Crystal, Space group, Case, Method, Remark, Result
rock-salt zirconium nitride (110), No. 225, 9.6 Å thick film, DFT-PBEsol, -, density of states N(E) averaged over approximately EF ± 0.2 eV 0.347 states/eV per atom
Sr, Im-3m, -, DFT (LDA), -, density of states N(E) averaged over approximately EF ± 0.2 eV 1.072 states/eV per atom
FeSi-type PtAl (110), -, 10.3 Å thick film, DFT (r2SCAN), -, density of states N(E) averaged over approximately EF ± 0.2 eV 0.335 states/eV per atom
CoPtSi2, No. 31, -, DFT-PBEsol, -, density of states N(E) averaged over approximately EF ± 0.2 eV 0.203 states/eV per atom
Si2CGe (11-20), No. 156, 5.1 Å thick film, WC, -, density of states N(E) averaged over approximately EF ± 0.2 eV 0.531 states/eV per atom
PdNiGeSi (110), No. 25, 9.3 Å thick film, DFT-PBEsol, -, density of states N(E) averaged over approximately EF ± 0.2 eV 0.253 states/eV per atom
AlGaP2 (001), No. 59, 14.4 Å thick film, RPBE, -, density of states N(E) averaged over approximately EF ± 0.2 eV 0.366 states/eV per atom
ZrMo2N3, Cmc21, "(010) surface, 22.5 Å film", DFT-PBEsol, -, density of states N(E) averaged over approximately EF ± 0.2 eV 0.371 states/eV per atom
Ti, Fm-3m, "(001) surface, 4.1 Å film", DFT (r2SCAN), -, density of states N(E) averaged over approximately EF ± 0.2 eV 1.218 states/eV per atom
Ir3Rh, C2/m, "(010) surface, 8.1 Å film", DFT-PBE, -, density of states N(E) averaged over approximately EF ± 0.2 eV 1.308 states/eV per atom
Ge2SbAuTe5, P3m1, "(11-20) surface, 8.5 Å film", DFT (LDA), -, density of states N(E) averaged over approximately EF ± 0.2 eV 0.431 states/eV per atom
NbSb2, C2/m, -, WC, doubtful, density of states N(E) averaged over approximately EF ± 0.2 eV 0.148 states/eV per atom
T′-phase lanthanum cuprate (100), -, 10.0 Å thick film, DFT-PBEsol, -, density of states N(E) averaged over approximately EF ± 0.2 eV 0.256 states/eV per atom
MoPtNi, No. 44, -, DFT (r2SCAN), -, density of states N(E) averaged over approximately EF ± 0.2 eV 0.625 states/eV per atom; mean magnitude of the group velocity on the Fermi surface 4.451 10⁵ m/s
TiMoCo, Ima2, "(010) surface, 5.8 Å film", DFT (r2SCAN), -, density of states N(E) averaged over approximately EF ± 0.2 eV 1.371 states/eV per atom
In (indium), -, "(111) thin film, thickness of about 9 Å, with substitution of the outermost In by Ag", revPBE, -, density of states N(E) averaged over approximately EF ± 0.2 eV 0.356 states/eV per atom